Calculated properties

In solute in Al at 600 K by DFT-r2SCAN → free energy of segregation to grain boundaries -0.479 eV, segregation energy at the deepest site -0.772 eV, volume added per dissolved atom 9.99 Å³
Pd solute in Al at 500 K by DFT-r2SCAN → free energy of segregation to grain boundaries -0.351 eV, segregation energy at the deepest site -0.528 eV, volume added per dissolved atom -3.66 Å³
Zr solute in Ag at 800 K by DFT-r2SCAN → free energy of segregation to grain boundaries -0.142 eV, segregation energy at the deepest site -0.243 eV, volume added per dissolved atom 4.83 Å³
Zr solute in Cu at 850 K by DFT-r2SCAN → free energy of segregation to grain boundaries -0.992 eV, segregation energy at the deepest site -1.22 eV, volume added per dissolved atom 11.8 Å³
Sn solute in Al at 900 K by DFT-r2SCAN → free energy of segregation to grain boundaries -0.706 eV, segregation energy at the deepest site -0.892 eV, volume added per dissolved atom 11.1 Å³
Au solute in Ni at 800 K by DFT-r2SCAN → free energy of segregation to grain boundaries -0.580 eV, segregation energy at the deepest site -0.970 eV, volume added per dissolved atom 7.64 Å³
Ag solute in Ni at 400 K by DFT-r2SCAN → free energy of segregation to grain boundaries -0.641 eV, segregation energy at the deepest site -0.917 eV, volume added per dissolved atom 6.73 Å³
H solute in Ag at 650 K by DFT-r2SCAN → free energy of segregation to grain boundaries 0.078 eV, segregation energy at the deepest site -0.237 eV, volume added per dissolved atom 3.13 Å³
Te solute in Ag at 450 K by DFT-r2SCAN → free energy of segregation to grain boundaries -0.405 eV, segregation energy at the deepest site -0.598 eV, volume added per dissolved atom 11.7 Å³
Nb solute in Cu at 650 K by DFT-r2SCAN → free energy of segregation to grain boundaries -0.697 eV, segregation energy at the deepest site -0.826 eV, volume added per dissolved atom 8.15 Å³
Br solute in Ag at 550 K by DFT-r2SCAN → free energy of segregation to grain boundaries -0.518 eV, segregation energy at the deepest site -0.695 eV, volume added per dissolved atom 10.7 Å³
Si solute in Ag at 650 K by DFT-r2SCAN → free energy of segregation to grain boundaries -0.508 eV, segregation energy at the deepest site -0.651 eV, volume added per dissolved atom -2.76 Å³
La solute in Al at 750 K by DFT-r2SCAN → free energy of segregation to grain boundaries -1.68 eV, segregation energy at the deepest site -2.38 eV, volume added per dissolved atom 27.0 Å³